Simulation summary

| Compound | Symmetry | Method | Result |
|---|---|---|---|
| monoclinic Hg3TeSe2(22-1) slab | Cc, monoclinic | r2SCAN+rVV10 | surface energy 0.33 J/m2 |
| orthorhombic SnK2Te2 | Cmc2_1, orthorhombic | r2SCAN+rVV10 | net moment 0.00 μB/atom |